MnAg3 in P4/mmm, +1.2% [110]/[001] shear strain / PBEsol / N(E) within ~0.4 eV of EF: 0.585 states/eV per atom / max. atomic spin moment ms: 4.020 μB / total energy per atom referenced to zero strain: 0.442 meV per atom / σ_shear: 0.720 GPa